First-principles data

compound & space group & case & theory & theoretical smallest direct gap [eV] & expt. \\
\hline
TiO$_2$ & Fd$\bar{3}$m & under 3 GPa pressure & DFT-HSE06 & 4.778 & TiO2 (anatase, I41/amd) at ambient pressure: smallest direct gap 3.5 eV \\